Computed values

PBE+D3(BJ) run on Cd3 In1 [Immm, No. 71], -0.8% uniaxial strain along [100] finished: DOS within ~0.2 eV of E_F = 0.326 states/eV per atom, avg. Fermi velocity v_F = 12.28 10⁵ m/s, σ (uniaxial, tension positive) = -0.736 GPa
SCAN run on Ru1 Si1 [Fm3̄m, No. 225] finished: avg. Fermi velocity v_F = 3.778 10⁵ m/s, relative energy vs. the P213 polymorph = 759.9 meV/atom